Computed values

- monoclinic Bi1 La6 Sb1 Se6 [#8]: MACE-MPA-0 (machine-learned potential) bulk modulus 34 GPa
- CB4Cl6O [R3m], at 1.5 GPa: HSE06+D3 calculated smallest direct gap 5.373 eV